DFT results

Within r²SCAN, Li$_2$NaBO$_3$ (Pmmn) is found to have a net magnetic moment μ of 0.00 Bohr magnetons per atom.